Computed values

With r²SCAN, we obtain for ordered In0.5Ga0.5P in Cmmm (under 1.5 GPa) a lowest optical-branch frequency at the BZ center (negative for an imaginary mode) of 15.80 cm^-1, a one-third of the trace of the high-frequency dielectric tensor of 8.865 and a polarization-averaged long-wavelength refractive index of 2.977.